## rutile TiO2 with 2 Al for Ti and 1 O vacancy in 16 formula units, lowest arrangement found, (100) film at +1% biaxial strain, space group P1, the ideal rutile cell's axes
PBEsol results
remark: not checked against measurements; the rutile cell can't hold a distortion that may lower it; the cell is polar, so this may be a frozen ferroelectric's response; undoped rutile TiO2 comes out much too soft; includes local shifts around the defects
ionic polarization from formal charges: 13.7 μC/cm²

## anatase TiO2:In,Li (1 In replacing Ti, 1 interstitial Li, 8-formula-unit cell), lowest arrangement found, stress-free, space group Cm, the ideal anatase cell's axes a ≤ b
PBEsol results
remark: not checked against measurements; the cell is polar, so this may be a frozen ferroelectric's response; includes local shifts around the defects
ionic polarization from formal charges: 4.8 μC/cm²

## CaTiO3 perovskite with 2 Al on Ti sites and 1 oxygen vacancy per 8 f.u., lowest arrangement found, stress-free, space group P1, pseudocubic axes a ≤ b ≤ c
r2SCAN+rVV10 results
remark: not checked against measurements; the cell is polar, so this may be a frozen ferroelectric's response; includes local shifts around the defects
ionic polarization from formal charges: 2.8 μC/cm²

## perovskite (SrTiO3)_4 containing 1 Ti-site In and 1 O-site F, lowest arrangement found, stress-free, space group P1, pseudocubic axes a ≤ b ≤ c
PBEsol results
remark: not checked against measurements; the cell is polar, so this may be a frozen ferroelectric's response; omits the quantum motion that keeps real SrTiO3 non-polar; includes local shifts around the defects
ionic polarization from formal charges: 9.7 μC/cm²

## SrTiO3 (perovskite) with vacancy concentrations of 1/4 V_Sr and 1/4 V_O per formula unit, lowest arrangement found, stress-free, space group Cm, pseudocubic axes a ≤ b ≤ c
LDA results
remark: not checked against measurements; functionals disagree on whether it's polar; the cell is polar, so this may be a frozen ferroelectric's response; omits the quantum motion that keeps real SrTiO3 non-polar; includes local shifts around the defects
ionic polarization from formal charges: 21.9 μC/cm²

## rutile TiO2 supercell (8 formula units) containing 2 interstitial Li plus 2 In substituting for Ti, lowest arrangement found, stress-free, space group C2, the ideal rutile cell's axes a ≤ b
r2SCAN+rVV10 results
remark: not checked against measurements; the cell is polar, so this may be a frozen ferroelectric's response; undoped rutile TiO2 comes out much too soft; includes local shifts around the defects
ionic polarization from formal charges: 8.8 μC/cm²

## layered perovskite Sr3Ti2O7 (Ruddlesden-Popper type) with Zr occupying 1 of the Ti sites in every 2 formula units, stress-free, space group C2, the ideal Ruddlesden-Popper cell's axes a ≤ b
LDA results
remark: not checked against measurements; the cell is polar, so this may be a frozen ferroelectric's response; its symmetry isn't settled; includes local shifts around the defects
ionic polarization from formal charges: 1.7 μC/cm²

## Ruddlesden-Popper Sr3Ti2O7 supercell (2 f.u.) containing 1 K on the Sr sublattice and 1 Ta on the Ti sublattice, lowest arrangement found, stress-free, space group C2, the ideal Ruddlesden-Popper cell's axes a ≤ b
LDA results
remark: not checked against measurements; the cell is polar, so this may be a frozen ferroelectric's response; its symmetry isn't settled; includes local shifts around the defects
ionic polarization from formal charges: 3.3 μC/cm²

## perovskite KTaO3, (001) film at +3% biaxial strain, space group Amm2, pseudocubic axes a ≤ b
PBEsol results
remark: not checked against measurements; the soft mode is very sensitive to the pseudopotentials
ionic polarization from formal charges: 26.3 μC/cm²

## perovskite BaTiO3 supercell of 8 formula units with 1 Ti replaced by Sc and another 1 by Ta, lowest arrangement found, stress-free, space group Cm, pseudocubic axes a ≤ b ≤ c
PBEsol results
remark: not checked against measurements; the cell is polar, so this may be a frozen ferroelectric's response; includes local shifts around the defects
ionic polarization from formal charges: 18.7 μC/cm²

## oxygen-deficient Ga-doped rutile TiO2 (2 Ti-site Ga and 1 O vacancy in 8 f.u.), lowest arrangement found, (001) film at -2% biaxial strain, space group P1, the ideal rutile cell's axes a ≤ b
PBEsol results
remark: not checked against measurements; functionals disagree on whether it's polar; the cell is polar, so this may be a frozen ferroelectric's response; undoped rutile TiO2 comes out much too soft; includes local shifts around the defects
ionic polarization from formal charges: 13.6 μC/cm²

## rutile TiO2 with 1 Al for Ti and 1 Ta for Ti in 8 formula units, lowest arrangement found, (001) film at -2% biaxial strain, space group Cm, the ideal rutile cell's axes a ≤ b
r2SCAN+rVV10 results
remark: not checked against measurements; the cell is polar, so this may be a frozen ferroelectric's response; undoped rutile TiO2 comes out much too soft; includes local shifts around the defects
ionic polarization from formal charges: 6.3 μC/cm²

## perovskite SrTiO3 with 1 Ti replaced by Zr in a supercell of 4 formula units, (001) film at +3% biaxial strain, space group P1, pseudocubic axes a ≤ b
LDA results
remark: not checked against measurements; for one orientation of the dopants; the cell is polar, so this may be a frozen ferroelectric's response; omits the quantum motion that keeps real SrTiO3 non-polar; includes local shifts around the defects
ionic polarization from formal charges: 26.7 μC/cm²

## perovskite phase of KNbO3, (001) film at +3% biaxial strain, space group Amm2, pseudocubic axes a ≤ b
r2SCAN+rVV10 results
remark: not checked against measurements; the cell is polar, so this may be a frozen ferroelectric's response
ionic polarization from formal charges: 35.5 μC/cm²

## perovskite BaTiO3 supercell of 8 formula units with 1 Ti replaced by Ga and another 1 by Nb, lowest arrangement found, stress-free, space group Cm, pseudocubic axes a ≤ b ≤ c
LDA results
remark: not checked against measurements; the cell is polar, so this may be a frozen ferroelectric's response; includes local shifts around the defects
ionic polarization from formal charges: 11.6 μC/cm²

## (001) SrTiO3/SrHfO3 perovskite SL, 1 and 1 cation planes in turn, stress-free, space group Pc, pseudocubic axes a ≤ b
LDA results
remark: not checked against measurements; the cell is polar, so this may be a frozen ferroelectric's response; its symmetry isn't settled; omits the quantum motion that keeps real SrTiO3 non-polar
ionic polarization from formal charges: 11.6 μC/cm²